Computed values

ordered W0.5Mo0.5STe, 2D sheet, +4.8% biaxial strain in its plane by rev-vdW-DF2 -> electron affinity 4.51 eV
GeS2, 2D sheet, +1.5% uniaxial strain in its plane, at right angles to a shortest lattice vector by vdW-DF-cx -> electron affinity 4.08 eV
WSSe, 2D sheet, -1.5% biaxial strain in its plane by PBE (remark: doubtful) -> electron affinity 3.97 eV
Ge2PtS3Se3, sheet, +1% biaxial strain in its plane by PBE (remark: doubtful) -> electron affinity 4.98 eV
Ga4Se3S, sheet, +0.5% biaxial strain in its plane by HSEsol -> electron affinity 3.55 eV
GeBiSbTe4, 2D sheet, -1% uniaxial strain in its plane, at right angles to a shortest lattice vector by HSE06 (remark: doubtful) -> electron affinity 4.86 eV
InScSTe2, 2D sheet by LAK (remark: doubtful) -> electron affinity 4.61 eV
Ga4TeSeS2, sheet by HSE06@PBE (remark: doubtful) -> electron affinity 3.45 eV